{"formula": "Y2HfZrN2O4", "sg": "C2", "xc": "r2SCAN", "average distance from the Y site to its 5 nearest neighbors [Å]": 2.333}